{"formula": "NaSbH2Cl8", "sg": "C2/m", "xc": "r2SCAN+SOC", "VB spin splitting [meV]": 0.00, "coefficient α of the SOC-induced valence-band spin splitting [eV Å]": 0.00, "CB spin splitting [meV]": 0.00, "conduction-band spin-splitting coefficient α [eV Å]": 0.00}